Calculated properties

| Formula | Symmetry | Case | measured | Functional | Calculated energy gap [eV] |
|---|---|---|---|---|---|
| ordered Ba0.5Sr0.5ZrO3 | Pmm2 | [010] axis strained uniaxially by -1.5% | - | GGA-PBEsol | 3.27 |
| Hf2SnSiO8 | P-1 | +1% biaxial strain in the (010) plane, other dimensions held | - | GGA-PBE | 2.77 |
| GeTiO4 | P-4m2 | - | - | B3LYP | 3.98 |
| orthorhombic lanthanum titanium trioxide | Pnma | ε_biax = +1.5% in the (001) plane | unstrained LaTiO3 (orthorhombic perovskite, Pbnm, Pnma): band gap 0.2 eV | GGA-PBEsol | 0.00 |
| ordered ZnGa0.5In1.5O4 | R-3m | ε_biax = -2.4% in the (0001) plane | - | LDA | 1.39 |
| MgSnPbBr6 | P312 | at 8 GPa | - | HSE06@PBE | 2.13 |
| ordered Ti0.375Hf0.25Zr0.375Si | Pmm2 | - | - | GGA-PBEsol | 0.00 |
| rorisite (CaFCl) | P4/nmm | at 10 GPa | - | GGA-PBEsol | 5.27 |